hybrid DFT (HSE06) run on monoclinic Sn4CuAu2 in No. 12, neutral vacancy on the tin sublattice (V(Sn)) (5-fold site), 28-atom cell finished: DOS near EF (about ±0.4 eV) = 0.345 states/eV per atom
optB88-vdW run on cubic Rh7Y in No. 225, substitutional ruthenium on the rhodium site (Ru(Rh)) (next to 12 Rh), 1 in 28 finished: DOS near EF (about ±0.4 eV) = 1.037 states/eV per atom
DFT (r2SCAN) run on orthorhombic tungsten diphosphide (WP2) in No. 36, substitutional carbon on the phosphorus site (C(P)) (5-fold site), 6.25% C finished: DOS near EF (about ±0.4 eV) = 0.194 states/eV per atom
DFT (PBEsol) run on Zr2Si in I4/mcm, Ni substituting for Si, 1 in 8 finished: DOS near EF (about ±0.4 eV) = 0.773 states/eV per atom
r2SCAN+D3(BJ) run on tetragonal SnGaAg2Se4 in No. 82, neutral gallium-on-tin antisite defect (Ga(Sn)), 40-atom cell finished: DOS near EF (about ±0.4 eV) = 0.252 states/eV per atom
DFT (r2SCAN) run on monoclinic Y6AsBi2Sb3 in No. 5 finished: DOS near EF (about ±0.4 eV) = 0.125 states/eV per atom, mixing energy relative to Y6AsSb5 and Y6AsBi5 in the C2/m structure = 1.444 meV per atom
OFR2 run on cubic CuRh2Ge in No. 225, neutral copper-on-germanium antisite defect (Cu(Ge)), 32-atom cell finished: DOS near EF (about ±0.4 eV) = 0.672 states/eV per atom
hybrid DFT (HSE06) run on triclinic ScZn2Mg10 in No. 2, far pair finished: DOS near EF (about ±0.4 eV) = 0.336 states/eV per atom
vdW-DF2 run on monoclinic Sn3IrCa3 in No. 12 finished: DOS near EF (about ±0.4 eV) = 0.456 states/eV per atom
r2SCAN+SOC run on Ta7Mo in P2/m finished: DOS near EF (about ±0.4 eV) = 1.159 states/eV per atom
LDA (VWN) run on tetragonal MoNb5 in No. 123 finished: DOS near EF (about ±0.4 eV) = 1.208 states/eV per atom
TM run on CaMgPd in Pnma finished: DOS near EF (about ±0.4 eV) = 0.424 states/eV per atom
GFN1-xTB (tight binding) run on TaSi6C7 in R3m (remark: doubtful: the average over energy may be far from the value at the Fermi level itself, and can even change the other way) finished: DOS near EF (about ±0.4 eV) = 0.199 states/eV per atom
vdW-DF2 run on tetragonal Al4NiPt3 in No. 123, neutral vacancy on the platinum sublattice (V(Pt)) (14-fold site), 32-atom cell finished: DOS near EF (about ±0.4 eV) = 0.350 states/eV per atom
DFT (r2SCAN) run on cubic perovskite NbBaO3 in No. 221, substitutional titanium on the niobium site (Ti(Nb)), 12.5% Ti finished: DOS near EF (about ±0.4 eV) = 0.271 states/eV per atom
hybrid DFT (HSE06) run on monoclinic Sn2TiWS8 in No. 12, neutral sulfur-on-tin antisite defect (S(Sn)), 24-atom cell (remark: doubtful: the cell's symmetry or starting geometry may have kept it from a lower structure) finished: DOS near EF (about ±0.4 eV) = 0.229 states/eV per atom
DFT (PBEsol) run on LaMn12 in I4/mmm, neutral Mn vacancy (10-fold site), 26-atom cell (remark: doubtful) finished: DOS near EF (about ±0.4 eV) = 1.341 states/eV per atom, spin polarization near the Fermi level = 0.13 %, net spin magnetisation per cell = 7.615 μB, largest on-site spin moment = 1.776 μB
hybrid DFT (HSE06) run on ScMnGe in P31m, neutral Sc vacancy, 27-atom cell finished: DOS near EF (about ±0.4 eV) = 0.415 states/eV per atom, spin polarization near the Fermi level = -43.16 %, net spin magnetisation per cell = 36.76 μB, largest on-site spin moment = 4.232 μB
HSEsol run on trigonal Ti2ZrN3 in No. 164 finished: DOS near EF (about ±0.4 eV) = 0.306 states/eV per atom
DFT (r2SCAN) run on ScAgGe in P-6m2 finished: DOS near EF (about ±0.4 eV) = 0.326 states/eV per atom
DFT (r2SCAN) run on tetragonal In4RuY5 in No. 123, neutral vacancy on the yttrium sublattice (V(Y)) (site 2 of 3), 40-atom cell finished: DOS near EF (about ±0.4 eV) = 0.549 states/eV per atom
DFT (PBEsol) run on tetragonal Co2RhMgC in No. 123 finished: DOS near EF (about ±0.4 eV) = 0.799 states/eV per atom, spin polarization near the Fermi level = -35.74 %, largest on-site spin moment = 0.510 μB
r2SCAN+SOC run on MgScAu2 in P63/mmc, neutral Mg-on-Sc antisite, 32-atom cell finished: DOS near EF (about ±0.4 eV) = 0.503 states/eV per atom
hybrid DFT (HSE06) run on SrLaRu2Si2 in P4mm, neutral Si vacancy (site 2 of 2), 24-atom cell finished: DOS near EF (about ±0.4 eV) = 0.406 states/eV per atom